compound  symmetry  case  functional  remark  result
amorphous Al2O3 with 7.2 OH per nm²  -  reaction [C5HF6O2]* + MoCl5 → Cl* + [C5HF6O2]MoCl4* at a full inhibitor layer of hexafluoroacetylacetone (enol) (bound by Hhfac + OH* → C5HO2F6* + H2O; 2.7 per nm²), 1.11 nm² cell, gas at 10 Pa  transition-state theory on HSE06-D3(BJ)//r2SCAN+rVV10  not checked against measurements; from a constrained structure, not a true saddle; one patch of a glass that a learned potential made; the final products' energy is unknown; the slab has a lower form; with estimated vibrations  log10 of the site-normalised net rate (s⁻¹) at 250 °C, parallel reactions not considered -38.0; log10 of the site-normalised net rate (s⁻¹) at 400 °C, parallel reactions not considered -30.1; log10 of the site-normalised net rate (s⁻¹) at 550 °C, parallel reactions not considered -25.0
substitutional nitrogen impurity (N_O) in amorphous InGaZnO<sub>4</sub> prepared by melt quenching at 270 K/ps  -  first coordination shell of the O site before defect formation: Ga 1.87 Å, Zn 2.03 Å, Zn 2.05 Å, In 2.26 Å  HSE  a learned potential made the glass; not checked against measurements, and a related check on crystals missed; one site in one model  reaction energy for filling the oxygen vacancy with ½N<sub>2</sub> (charge state 0 → -1, Fermi level at the CBM, negative if favorable) -0.43 eV; reaction energy for filling the oxygen vacancy with ½N<sub>2</sub> (charge state +2 → -1, Fermi level at the CBM, negative if favorable) 0.06 eV
gas-phase dissociative ionization e⁻ + GaH3(NMe3) → GaH2(NMe3) + H⁺ + 2 e⁻  -  -  B2GP-PLYP-D3(BJ)//ωB97X-D3(BJ)  not checked against measurements  0 K thermochemical limit for the reaction 17.09 eV
pristine W(110)  -  C atom (bonded to 3 H and O) of intact adsorbed MeOH, areal coverage of 0.88 per square nanometer  r2SCAN ΔSCF on r2SCAN+rVV10 geometries  its lab check passed, but had no case like this  C 1s BE (vs. E<sub>F</sub>, one-point calibration to experiment) 286.58 eV
BN  F-43m, cubic  substitutional As impurity at the B site, [defect] = 1×10²⁰ cm⁻³, q = +2, ignoring scattering from mobile carriers  PBEsol (partly with r2SCAN force constants) + T-matrix and Boltzmann transport  the same calculation in r2SCAN missed its lab check on dopants that give free carriers; the defect's scattering is probably a little low; from a small supercell, whose images affect the defect strongly  drop in κ<sub>lat</sub> at T = 300 K 59 %; added lattice thermal resistivity Δ(1/κ<sub>L</sub>) at 300 K 1.7 m K/kW
Hf(NH<sub>2</sub>)Cl<sub>3</sub> adsorbed on the Hf/N-terminated HfN(100) surface  -  -  rev-vdW-DF2  the program warned about an electronic state  d<sub>min</sub>(Hf–N), adsorbate Hf to surface N 2.10 Å; minimum Hf-Hf bond length between adsorbate and surface 3.15 Å; d<sub>min</sub>(Cl–Hf), adsorbate Cl to surface Hf 2.63 Å; d<sub>min</sub>(N–Hf), adsorbate N to surface Hf 2.30 Å; maximum Hf–Cl bond distance in the adsorbate 2.53 Å; adsorbate Hf–N bond length 2.19 Å
C  Fd-3m, cubic  substitutional Cl, q = +1, no scattering by free electrons or holes  HSE06 (partly with r2SCAN force constants) + T-matrix and Boltzmann transport  the same calculation in r2SCAN missed its lab check on dopants that give free carriers; rough, as it's largely extrapolated to long waves; from a small supercell, whose images affect the defect strongly  phonon thermal conductivity at 300 K and a defect density of 1 × 10²¹ cm⁻³ 171 W/m-K
gas-phase reaction Ti(C5Me5)(NMe2)3 → Ti(C5Me5)H(NMe2)2 + MeN=CH2  -  -  transition-state theory on ωB97M(2)//PBE0-D3(BJ)  not checked against measurements  log10 of the high-pressure-limit rate constant in s⁻¹ at 200 °C -10.4; log10 of the high-pressure-limit rate constant in s⁻¹ at 300 °C -6.4; log10 of the high-pressure-limit rate constant in s⁻¹ at 400 °C -3.5
amorphous SiO<sub>2</sub> surface with an OH density of 4.1 nm⁻²  -  reaction [C2H3O2]* + Ru(acac)3 → acac* + [C2H3O2]Ru(acac)2 (Ru(acac)3 = tris(acetylacetonato)ruthenium) at a full inhibitor layer of acetic acid (bound by AcOH + OH* → C2H3O2* + H2O; 3.4 per nm²), lateral cell area 1.45 nm², under 10 Pa of gas  transition-state theory on r2SCAN+rVV10  not checked against measurements; crowded by its periodic images; from a constrained structure, not a true saddle; one patch of a glass that a learned potential made; the slab has a lower form; with estimated vibrations  log10 of the site-normalised net rate (s⁻¹) at 150 °C, parallel reactions not considered -19.4; log10 of the site-normalised net rate (s⁻¹) at 250 °C, parallel reactions not considered -16.7; log10 of the site-normalised net rate (s⁻¹) at 350 °C, parallel reactions not considered -14.8
CH<sub>3</sub>F/CoSi<sub>2</sub>(111) (Si-terminated)  -  -  optB88-vdW//rev-vdW-DF2  the same calculation in rev-vdW-DF2 missed its lab check  adsorption energy ΔE<sub>ads</sub> (exothermic negative) -0.23 eV; ΔE<sub>f</sub> (vs. CH<sub>4</sub>(g), HF(g), H<sub>2</sub>(g)) 0.84 eV
gaseous Nb(NtBu)Cl3  -  name: (tert-butylimido)trichloroniobium  binary-encounter-Bethe (BEB) theory on Hartree-Fock orbitals with an ωB97M-V threshold  not checked against measurements; Hartree-Fock's electronic state may differ from DFT's  maximum total ionisation cross section by electron impact 24.6 Å²; peak position of the electron-impact ionization cross section 75 eV
CH<sub>2</sub>CCCCH(ads) → CHCCCCH(ads) + H(ads) on the Mo(110) surface  -  -  harmonic transition-state theory on RPBE//rev-vdW-DF2  -  base-10 logarithm of the forward reaction rate constant in s⁻¹ at 200 °C 6.8; base-10 logarithm of the forward reaction rate constant in s⁻¹ at 300 °C 7.8; base-10 logarithm of the forward reaction rate constant in s⁻¹ at 400 °C 8.5; log₁₀(k_−1/s⁻¹), reverse step, per site with θ = 1 for each reacting adsorbate, T = 300 °C 4.3
the reaction CpH* → (Cp)* + H* on Co/Si-terminated CoSi(100)  -  -  rev-vdW-DF2  this method missed its lab check  forward activation barrier from the adsorbed reactant 0.67 eV; E<sub>a</sub>,app (from the gas-phase reactant) -0.90 eV
gas-phase dissociation FeCpH⁺ (rearranged) → FeH + Cp⁺  -  -  ωB97M-V//ωB97X-D3(BJ)  not checked against measurements; unsure, as CCSD(T) disagrees  fragmentation energy at 0 K 4.24 eV
amorphous Ta2O5 with 4.7 OH per nm²  -  reaction Hf(OiPr)4 → Hf(OiPr)3* + OiPr* (Hf(OiPr)4 = tetraisopropoxohafnium), 1.27 nm² cell, gas at 10 Pa  transition-state theory on ωB97M-V//r2SCAN+rVV10  r2SCAN+rVV10 missed its lab check on sticking probabilities; crowded by its periodic images; one patch of a glass that a learned potential made; the adsorbed molecule has a nearly broken bond; the saddle may be that of another motion; the slab has a lower form; with estimated vibrations  log10 of the first-order rate constant for reaction of the adsorbed species, in s⁻¹, at 250 °C 4.2
As-substituted 2H-MoS<sub>2</sub> (P63/mmc, 1% of S replaced, N_As = 3.7×10²⁰ cm⁻³)  -  bulk layered compound, periodic impurities in the neutral charge state, lattice vectors from r2SCAN+rVV10 before doping, SOC off  TASK on r2SCAN+rVV10 geometries  the same calculation in HSE06 missed its lab check; the band edge that is followed isn't the host's outermost in this method  theoretical E<sub>g</sub>(charged) − E<sub>g</sub>(neutral) for the undoped host with as many holes in jellium 0.003 eV
Cl at the Σ7 (321)[-111] symmetric tilt grain boundary in fcc Rh  -  1.23 solute atoms per nm²  r²SCAN  this method missed its lab check  min. E<sub>seg</sub>, E(most stable segregation site) − E(most stable site in bulk Rh) -1.62 eV
ScSi  Cmcm  interstitial N  RPBE + defect scattering theory  not checked against measurements  Δρ<sub>0</sub>,avg/c in the dilute limit 32.1 μΩ cm per at.%
clean NiSi(010) (Pnma setting, b the shortest axis)  -  Si atom (in C6H18N3Si; bonded to 3 N, and to Si of the surface) of reacted SiH(NMe2)3 (split into C6H18N3Si (on Si) and H (on Ni)), areal coverage of 0.89 per square nanometer  PBEsol ΔSCF on r2SCAN+rVV10 geometries  not checked against measurements; the thin slab distorts; the surface is metastable, as it has a lower form; other products may be lower  core-level Si 2p3/2 binding-energy shift (relative to Si bonded to H and 3 N in gaseous SiH(NMe2)3, after adding the adsorbate-free surface's work function) 0.05 eV
bare Ru(0001) surface  -  MoO2Cl2 adsorbed on a full inhibitor layer of trimethoxy(propyl)silane (bound by Si(nPr)(OMe)3 → SiC6H15O3* + ½ H2; 1.9 per nm²), 1.57 nm² supercell  transition-state theory on rev-vdW-DF2//r2SCAN+rVV10  not checked against measurements; it binds more strongly between the inhibitors; the adsorbed precursor is ionized, so this holds only at about one per cell; with estimated vibrations  molecular desorption activation energy from the local Arrhenius slope at 400 °C 0.66 eV; decadic logarithm of the molecular desorption rate constant in s⁻¹ at 250 °C 10.0; decadic logarithm of the molecular desorption rate constant in s⁻¹ at 400 °C 11.5; decadic logarithm of the molecular desorption rate constant in s⁻¹ at 550 °C 12.4
rutile-type TiO<sub>2</sub> with 1 P on the Ti sublattice and 1 N on the O sublattice per 8-formula-unit cell  -  energetically most favorable arrangement found, stress-free (P1), referred to the ideal rutile cell with a ≤ b  GGA-PBEsol  not checked against measurements; the cell is polar, so this may be a frozen ferroelectric's response; undoped rutile TiO2 comes out much too soft; includes local shifts around the defects  formal-charge ionic polarization 26.4 μC/cm2
the aqueous cleavage of the Ge-O bond of Ge(OH)3-OSiH3 (a cluster model of SiGe's oxide) by HF2⁻ with NH4⁺  -  3 further explicit waters, etchant at 1 mol/L, its parts already together, associative path  PBE0-D3(BJ)/SMD//B3LYP-D4  this method missed its lab check; in ωB97M-V/SMD it lies below a neighboring minimum, so is no barrier from that side  ΔG(separated reactants → TS2) at 25 °C (H transfer) 17.6 kJ/mol
gaseous TaCl4Br  -  name: bromotetrachlorotantalum  ωB97M-V//ωB97X-D3(BJ)  not checked against measurements  IE_v 10.79 eV; adiabatic ionization energy (AIE) 9.78 eV; EA_v 2.52 eV; AEA 2.78 eV; VDE of the anion 3.03 eV
gaseous PbO⁻  -  doublet, anion of: lead monoxide  ωB97X-D3(BJ)  -  d(Pb–O) 1.956 Å